Simulation summary

r2SCAN with HSE06 band edges predicts that Nb on Zr's site in SrZrF6 (Cmme) has a transition level above valence band (+1/0) of 5.78 eV, a transition level below conduction band (+1/0) of 2.94 eV and a transition level below conduction band (0/-1) of 1.56 eV.
r2SCAN with HSE06 band edges predicts that W on Ta's site in ZnTa2O6 (Pbcn) (site 4c at 0 0.44 0.25) has a transition level above valence band (+1/0) of 3.75 eV and a transition level below conduction band (+1/0) of 0.90 eV.
DD-RSH-CAM gives F substituting for Se in monoclinic antimony selenide (C2/m) (Wyck. 4i, x/a = 0.12, y/b = 0, z/c = 0.96) a transition level above valence band (+1/-1) of 0.61 eV and a transition level below conduction band (+1/-1) of 0.12 eV.
r2SCAN with HSE06 band edges predicts that a B self-interstitial in delta-bismuth triborate (remark: further charges may be stable) has a transition level above valence band (+3/+1) of 3.14 eV, a transition level below conduction band (+3/+1) of 2.23 eV, a transition level above valence band (+1/0) of 4.76 eV, a transition level below conduction band (+1/0) of 0.61 eV, a transition level above valence band (0/-1) of 5.30 eV and a transition level below conduction band (0/-1) of 0.07 eV.
r2SCAN with HSE06 band edges predicts that Sb substituting for Ge in clinopyroxene magnesium metagermanate has a transition level above valence band (+1/0) of 3.15 eV and a transition level below conduction band (+1/0) of 1.44 eV.
r2SCAN with HSE06 band edges predicts that C substituting for N in tetragonal magnesium germanium nitride (I-42d) has a transition level above valence band (+3/+1) of 0.45 eV.
HSE06 predicts that Al substituting for Sb in monoclinic antimony telluride (C2/m) (Wyck. 4i, x/a = 0.24, y/b = 0, z/c = 0.68) (remark: further charges may be stable) has a transition level above valence band (0/-2) of 0.16 eV and a transition level below conduction band (0/-2) of 0.36 eV.
r2SCAN with HSE06 band edges gives La substituting for Th in hexagonal ThRb2F6 (P-62m) a transition level above valence band (+1/0) of 0.53 eV.
HSE06 gives Ge on Ca's site in Ca4GeP4 (P42/nmc) (remark: further charges may be stable) a transition level above valence band (+2/0) of 0.51 eV and a transition level below conduction band (+2/0) of 0.30 eV.
r2SCAN with HSE06 band edges predicts that Fe substituting for Y in pyrochlore yttrium pyrogermanate (Fd-3m) has a transition level above valence band (+1/0) of 0.92 eV.
DD-RSH-CAM predicts that a F monovacancy in tetragonal MgSrSbF (P4/nmm) has a transition level above valence band (+1/0) of 1.45 eV and a transition level below conduction band (+1/0) of 0.53 eV.
r2SCAN with HSE06 band edges predicts that an O self-interstitial in orthorhombic strontium orthogermanate (Pna21) (remark: further charges may be stable) has a transition level above valence band (+2/+1) of 0.49 eV.
r2SCAN with HSE06 band edges gives Nb substituting for Zr in tetragonal ZrBaN2 (P4/nmm) (remark: further charges may be stable) a transition level above valence band (+1/0) of 2.06 eV and a transition level below conduction band (+1/0) of 0.00 eV.
r2SCAN with HSE06 band edges predicts that Y substituting for W in monoclinic tungsten trioxide (P21/c) has a transition level above valence band (+2/0) of 0.89 eV and a transition level below conduction band (+2/0) of 2.20 eV.
HSE06 gives a Sn monovacancy in monoclinic SnCdAg2Se3S (Cm) a transition level above valence band (+2/+1) of 0.37 eV, a transition level below conduction band (+2/+1) of 0.46 eV, a transition level above valence band (+1/0) of 0.69 eV and a transition level below conduction band (+1/0) of 0.13 eV.
r2SCAN with HSE06 band edges gives Al on Zn's site in ZnInGaO4 (R3m) (remark: further charges may be stable) a transition level above valence band (+1/0) of 2.98 eV.
HSE06 predicts that Nb substituting for Sn in monoclinic SnCdSbP (Cc) has a transition level above valence band (+1/0) of 0.03 eV and a transition level below conduction band (+1/0) of 0.56 eV.
r2SCAN+rVV10 with HSE06 band edges gives interstitial S in Bi4In2S9 (P-3c1) (remark: further charges may be stable) a transition level above valence band (0/-2) of 0.69 eV and a transition level below conduction band (0/-2) of 0.56 eV.
HSE06 predicts that a S monovacancy in monoclinic HfCu2Te2S (C2/m) (remark: further charges may be stable) has a transition level above valence band (+2/0) of 0.05 eV and a transition level below conduction band (+2/0) of 0.36 eV.
HSE06 gives N substituting for Si in β-silicon triboride (Wyck. 8i, x/a = 0.23, y/b = 0.25, z/c = 0.56) (remark: further charges may be stable) a transition level above valence band (0/-1) of 1.11 eV and a transition level below conduction band (0/-1) of 1.07 eV.
r2SCAN with HSE06 band edges predicts that Ni substituting for Ti in orthorhombic Ti2CaO5 (Pbam) (4h site at (0.12, 0.64, 0.5)) (remark: further charges may be stable) has a transition level above valence band (+4/+3) of 0.22 eV and a transition level below conduction band (+4/+3) of 4.07 eV.
HSE06 predicts that a Ge antisite on the Cd site in stannite CdAg2GeSe4 has a transition level above valence band (+2/+1) of 0.22 eV, a transition level below conduction band (+2/+1) of 0.66 eV, a transition level above valence band (+1/0) of 0.26 eV and a transition level below conduction band (+1/0) of 0.61 eV.
HSE06 gives an O monovacancy in orthorhombic scandium vanadate (Cmcm) (crystallographic site 8f, atomic coordinates (0, 0.24, 0.04)) (remark: further charges may be stable) a transition level above valence band (+1/0) of 3.30 eV and a transition level below conduction band (+1/0) of 1.33 eV.
HSE06 gives a Ga monovacancy in orthorhombic Al2Ga3P3S3 (Pmm2) (Wyckoff position 1a (0, 0, 0)) a transition level above valence band (-2/-3) of 1.45 eV and a transition level below conduction band (-2/-3) of 1.22 eV.
HSE06 predicts that an interstitial H atom in stannite-type HgCu2SiTe4 has a transition level above valence band (+1/-1) of 0.42 eV and a transition level below conduction band (+1/-1) of 0.47 eV.
r2SCAN with HSE06 band edges gives an O self-interstitial in hexagonal Ti3Mg2O8 (P63mc) (remark: further charges may be stable) a transition level above valence band (+4/+3) of 1.18 eV and a transition level below conduction band (+4/+3) of 3.21 eV.
r2SCAN with HSE06 band edges predicts that a Nb antisite on the Li site in triclinic Nb2Li8O9 (P-1) (Wyck. 2i, x/a = 0.29, y/b = 0.63, z/c = 0.05) (remark: further charges may be stable) has a transition level above valence band (+2/+1) of 4.09 eV, a transition level below conduction band (+2/+1) of 0.84 eV, a transition level above valence band (+1/0) of 4.12 eV, a transition level below conduction band (+1/0) of 0.82 eV, a transition level above valence band (0/-1) of 4.71 eV and a transition level below conduction band (0/-1) of 0.23 eV.
r2SCAN with HSE06 band edges gives W substituting for At in triclinic GeAt4O12 (P-1) (Wyck. 2i, x/a = 0.49, y/b = 0.78, z/c = 0.73) a transition level above valence band (+1/-1) of 2.14 eV and a transition level below conduction band (+1/-1) of 1.17 eV.
HSE06 predicts that F substituting for S in triclinic SnZnCu2SeS3 (P1) (Wyckoff position 1a (0.86, 0.87, 0.23)) has a transition level above valence band (+1/-1) of 0.80 eV and a transition level below conduction band (+1/-1) of 0.36 eV.
HSE06 predicts that P on C's site next to P on C's site in C (Fd-3m) (remark: P_C–P_C(0) is lower with its parts further apart; P_C–P_C(-1) is lower with its parts further apart) has a transition level above valence band (0/-1) of 4.97 eV and a transition level below conduction band (0/-1) of 0.33 eV.
r2SCAN predicts that a vacancy of O next to interstitial H in rhombohedral LaAlO3 (R-3c) (remark: the atom fills the vacancy) has a transition level above valence band (+3/+1) of 0.97 eV.
HSE06 gives Cr substituting for In in rhombohedral In4CdAs4Se (R3m) (Wyckoff position 3a (0, 0, 0.4)) a transition level above valence band (+1/0) of 0.04 eV and a transition level below conduction band (+1/0) of 0.40 eV.